{"compound": "cubic BN", "system": "complex of S incorporated on the N sublattice and C incorporated on the N sublattice, charge +1, spin 1/2, about Cs symmetry, nucleus: B with 3 N at 1.54 to 1.55 Å and 1 C at 1.70 Å, 1.7 Å from the atom with the most spin", "method": "HSE06", "remark": "in a test radical the isotropic part was over 25% off the all-electron value", "a_iso(¹¹B) [MHz]": 23.7, "b(¹¹B) (A∥ = a + 2b) [MHz]": 14.5}